Crystal & Space group & System & Method & DOS near E$_{F}$ (about ±0.4 eV) [states/eV per atom] \\
\hline
Ta$_{5}$Al$_{3}$ & Fmmm & neutral vacancy on the Al sublattice (V$_\text{Al}$) (9-fold site), periodic cell with 32 atoms & DFT-r2SCAN & 0.508 \\